Simulation summary

## tetragonal Ba-Au-Sn compound Ba2Au7Sn in P-4m2
r2SCAN results
near-Fermi-level density of states (DOS, window half-width ≈ 0.4 eV): 0.336 states/eV per atom

## CaTaGe in P4/nmm, neutral C interstitial, 24-atom cell
r2SCAN results
near-Fermi-level density of states (DOS, window half-width ≈ 0.4 eV): 0.243 states/eV per atom

## Mo4NiCuAl10 in Pmmm, Sn substituting for Al (next to 6 Al, 2 Cu and 4 Mo), 1 in 20
HSE06 results
near-Fermi-level density of states (DOS, window half-width ≈ 0.4 eV): 0.167 states/eV per atom

## trigonal Co-Al compound CoAl5 in P3m1, neutral nitrogen interstitial defect, supercell size: 48 atoms
PBEsol results
near-Fermi-level density of states (DOS, window half-width ≈ 0.4 eV): 0.486 states/eV per atom
spin polarisation near the Fermi level: -11.51 %
M_tot per cell: 3.513 Bohr magnetons
max. atomic spin moment m_s: 0.546 Bohr magnetons

## tetragonal Hf-Co-Al compound Hf2CoAl8 in P4/mmm
HSE12 results
near-Fermi-level density of states (DOS, window half-width ≈ 0.4 eV): 0.265 states/eV per atom

## orthorhombic Nb-Cr-Sn compound Nb2Cr6Sn in Immm
PBEsol results
near-Fermi-level density of states (DOS, window half-width ≈ 0.4 eV): 0.808 states/eV per atom
E_mix (ref. Nb8Sn and Cr8Sn, both I4/mmm): 20.56 meV atom⁻¹

## triclinic Co-Pt-Ni-Au compound Co2Pt3NiAu2 in P-1
HSE06 results
near-Fermi-level density of states (DOS, window half-width ≈ 0.4 eV): 0.306 states/eV per atom
spin polarisation near the Fermi level: -19.55 %
max. atomic spin moment m_s: 2.287 Bohr magnetons

## triclinic Zr2Mo6S15Cl in P1
optB88-vdW results
near-Fermi-level density of states (DOS, window half-width ≈ 0.4 eV): 0.268 states/eV per atom

## Sc2Co3Ga in R-3m
PBEsol+U results
near-Fermi-level density of states (DOS, window half-width ≈ 0.4 eV): 1.261 states/eV per atom

## cubic ruthenium zinc antimonide (Ru9Zn7Sb8) in Fm-3m
HISS results
near-Fermi-level density of states (DOS, window half-width ≈ 0.4 eV): 0.300 states/eV per atom

## V2GaC in P63/mmc, Si substituting for Ga, 1 in 8
PBEsol results
near-Fermi-level density of states (DOS, window half-width ≈ 0.4 eV): 0.563 states/eV per atom

## Cu8Al3 in C2/m
PBEsol results
near-Fermi-level density of states (DOS, window half-width ≈ 0.4 eV): 0.276 states/eV per atom